Calculated properties

According to r²SCAN+rVV10, TiTaTe4 [P2/m] has a 3d-projected electron count per Ti site in the occupied bands of 2.9, a barycentre of the filled part of the Ti 3d band referenced to the Fermi energy of -2.33 eV, a 5d-projected electron count per Ta site in the occupied bands of 4.0, a barycentre of the filled part of the Ta 5d band referenced to the Fermi energy of -2.95 eV, a 5s-projected electron count per Te site in the occupied bands of 1.8 and a barycentre of the filled part of the Te 5s band referenced to the Fermi energy of -11.49 eV.

According to HSE06, CaCu2O4 [Pmna] has a calculated lowest direct bandgap of 2.63 eV and a calculated band gap including spin-orbit coupling of 2.49 eV.